Calculations on an additional He atom in a-WN (in one cell, at the most stable site, with nearby atoms N 2.33, N 2.40, N 2.44, W 2.45, N 2.48, N 2.60, N 2.63, N 2.64, W 2.93, W 2.98, W 3.07, W 3.07, W 3.12 Å away, without zero-point energy) with RPBE on rescaled r2SCAN geometries (remark: not checked against measurements; a learned potential made the glass) yield a solution energy at the most stable site (per atom, from He gas) of 0.76 eV. With PBEsol ΔSCF on r2SCAN+rVV10 geometries, we obtain for a C atom (bonded to 3 H and Si; one of 3 alike) of intact adsorbed SiMe3(NMe2) on clean, dimerized Si0.5Ge0.5(100) with p(2x2) dimer buckling (0.82 nm⁻² coverage) (remark: not checked against measurements; one random arrangement of the alloy) a core-level C 1s binding-energy shift (relative to C bonded to 3 H and Si in gaseous SiMe3(NMe2)) of -0.16 eV.